amorphous As2Se3, reaction Se-Se + HCl → Se-Cl + H-Se of one molecule with one Se-Se bond, at one 2.35 Å bond picked as typical, with the attacked Se bonded to 1 Se and 1 As, and the leaving Se to 1 Se and 1 As at an angle of 103° to the bond
functional: rev-vdW-DF2 on r²SCAN+rVV10 geometries
remark: the same calculation in r2SCAN+rVV10 missed its lab check on reaction energies; a learned potential made the glass
ΔEr with respect to the isolated gas molecule and the empty glass host (exothermic if < 0): 1.07 eV

*AlH(CH3)F → *AlH(CH3) + *F on the Al/Ru-terminated RuAl(110) facet
functional: RPBE//rev-vdW-DF2
remark: this method puts whole depositions too far uphill
reaction energy relative to isolated adsorbed species, without coadsorbate interactions: 0.54 eV

SiO2(101) (α-cristobalite) with a surface hydroxyl density of 4.9 nm⁻² in the form of single silanols, etch step (*NH)3SiF + HF(g) + HF(g) → (*NH)2SiF2 + *NH2 + HF(g) (HF breaking the Si-N back bond, with a second HF as the proton's relay; NH in place of three of the site's O neighbours), 1.63 nm² slab cell
functional: RPBE//r²SCAN+rVV10
remark: not checked against measurements
reaction energy from the separated reactants to the separated products: 0.12 eV
overall reaction energy at the most favorable site found, separated reactants to separated products: -0.31 eV
final-state energy before desorption, relative to the separated reactants: -0.03 eV

hydroxylated α-Al2O3 substrate, (0001) face, bridging OH site density 15.3 nm⁻², reaction O-H* + VOCl3 → O-VOCl2* + HCl (first ligand exchange), in-plane supercell area 1.37 nm²
functional: r²SCAN+rVV10
remark: not checked against measurements
reaction energy from separated reactants to separated products: -0.36 eV
reaction energy from separated reactants to separated products, best site found: -0.98 eV
product-complex energy relative to the separated reactants (products adsorbed, not yet desorbed): -0.98 eV
energy cost of desorbing the gaseous product from the surface: 0.62 eV

the reaction Hf(NH3)F* → Hf(NH2)F* + H* on Hf/N-terminated HfN(100)
functional: RPBE//rev-vdW-DF2
remark: this method puts whole depositions too far uphill
reaction energy relative to isolated adsorbed species, without coadsorbate interactions: -1.66 eV

reaction Al(C2H5)2(hfac)* → Al(C2H5)2* + hfac* on Al/Cu-terminated η2-CuAl(001) (axes b < c < a), hfac: hexafluoroacetylacetonate
functional: r²SCAN+rVV10//rev-vdW-DF2
remark: this method puts whole depositions too far uphill
reaction energy relative to isolated adsorbed species, without coadsorbate interactions: 0.87 eV

InGaZnO4 (amorphous, bare surface), reaction WF6 → WF5* + F* (dissociative adsorption), A_cell = 1.16 nm²
functional: r²SCAN+rVV10
remark: not checked against measurements; one patch of a glass that a learned potential made; other bonds change too
reaction energy relative to the separated reactants: -2.59 eV

step CH3OH* + O* → CH3O* + OH* on Ru(0001) with a preadsorbed O coverage of 5.9 nm⁻², slab cell with a surface area of 1.02 nm²
functional: rev-vdW-DF2
remark: not checked against measurements
reaction energy relative to isolated adsorbed species, without coadsorbate interactions: 0.30 eV

CH2CHCH* + O* -> CHCHCH* + OH* on Rh (100)
functional: r²SCAN+rVV10//rev-vdW-DF2
remark: not checked against measurements
reaction energy relative to isolated adsorbed species, without coadsorbate interactions: -0.26 eV

elementary step ZrHI3(ads) + H(ads) → ZrI3(ads) + H2(ads) on D023-ZrAl3(110) (Al termination)
functional: rev-vdW-DF2
remark: this method puts whole depositions too far uphill
reaction energy relative to isolated adsorbed species, without coadsorbate interactions: 0.96 eV

vitreous GeSe2, reaction Ge-Se + HBr → Ge-Br + H-Se of one molecule with one Ge-Se bond, for one representative 2.36 Å Ge–Se bond, attacked Ge coordinated by 4 Se, leaving Se by 2 Ge, Ge–Se–Ge angle 102°
functional: PBE0-D3(BJ) on r²SCAN+rVV10 geometries
remark: the same calculation in r2SCAN+rVV10 missed its lab check on reaction energies; a learned potential made the glass
ΔEr with respect to the isolated gas molecule and the empty glass host (exothermic if < 0): 0.13 eV

Si0.5Ge0.5(100)-(2×1), with one H on each dimer atom, etch step (*Ge)(*Si)(*SiH)GeH + H(g) → (*Si)(*SiH)GeH2 + *Ge• (H• breaking the Ge-Ge back bond), at a site with one Ge that starts bonded to H at 1.54, Si at 2.40, Si at 2.46 and Ge at 2.44 Å, whose 2.44 Å bond breaks, 1.22 nm² cell
functional: HSE06-D3(BJ)//r²SCAN+rVV10
remark: not checked against measurements; one random arrangement of the alloy
reaction energy from separated reactants to product: -0.88 eV

Ta(110) surface, no adsorbates or surface termination groups, reaction SiCl4 → SiCl3* + Cl* (dissociative adsorption), in-plane supercell area 1.23 nm²
functional: r²SCAN+rVV10
remark: not checked against measurements; other bonds change too
reaction energy relative to the separated reactants: -7.37 eV

reaction Al(N(CH3)2)2* → Al(N(CH3)2)* + N(CH3)2* on Al/Cu-terminated θ-CuAl2(101)
functional: rev-vdW-DF2
remark: this method puts whole depositions too far uphill
reaction energy relative to isolated adsorbed species, without coadsorbate interactions: -0.12 eV

H/Si(110) at a coverage of one H on every top-layer Si atom, etch step (*Si)(*SiH)2SiH + Cl2(g) → (*SiH)2SiHCl + *SiCl (Cl2 breaking the Si-Si back bond), A_cell = 1.25 nm²
functional: rev-vdW-DF2//r²SCAN+rVV10
remark: not checked against measurements
reaction energy from separated reactants to product: -2.36 eV

hydroxylated monoclinic-phase ZrO2 (-111), bridging OH site density 4.5 per nm², reaction O-Zr(C5H5)(NMe2)2* + O3 → O-Zr(C5H5)(NMe2)(NMeCH2-OOOH)* (oxidant's insertion; following O-H* + ZrCp(NMe2)3 → O-Zr(C5H5)(NMe2)2* + HNMe2; the grafted Zr is bonded to two O of the surface), in-plane supercell area 1.33 nm²
functional: r²SCAN+rVV10
remark: not checked against measurements; other bonds change too
reaction energy relative to the separated reactants: -2.75 eV